{"compound": "[Ni(H2PO4)2(H2O)4] in water", "system": "octahedral, triplet, ligand bound by 2 phosphoryl O, protonated at phosphoryl O ×4; ligand, in any protonation state: phosphate", "method": "ωB97M-V/SMD//B3LYP-D4 with no outer waters", "lowest Wiberg bond order from Ni to the ligand's phosphoryl O": 0.17, "highest Wiberg bond order from Ni to the ligand's phosphoryl O": 0.18, "lowest Wiberg index between nickel and an aqua ligand": 0.16, "maximum Ni–OH₂ Wiberg bond index": 0.17}
{"compound": "[Ni(C2H5O7P2)(H2O)4]⁻ in aqueous solution", "system": "octahedral, triplet, ligand bound by 2 phosphoryl O, protonated at alcohol O and phosphoryl O; ligand, in any protonation state: 1-hydroxyethane-1,1-diphosphonate", "method": "ωB97M-V/SMD//B3LYP-D4 with no outer waters", "lowest Wiberg bond order from Ni to the ligand's phosphoryl O": 0.18, "highest Wiberg bond order from Ni to the ligand's phosphoryl O": 0.21, "lowest Wiberg index between nickel and an aqua ligand": 0.14, "maximum Ni–OH₂ Wiberg bond index": 0.17}